DFT results

| Formula | Functional | Remark | Result |
|---|---|---|---|
| Hf0.9Dy0.1O1.95–InP interface | dielectric-dependent PBE0 | a learned potential made the glass; this method failed its lab check; 4f levels left out | calculated Eg,ins 6.019 eV |
| PbTi0.5Sn0.5O3/PbTiO3 interface grown on SrTiO3(001) | a dielectric-dependent hybrid + spin-orbit coupling | this method failed a lab check: barrier for electrons | conduction band discontinuity ΔEc (positive if higher in the second layer) -0.451 eV |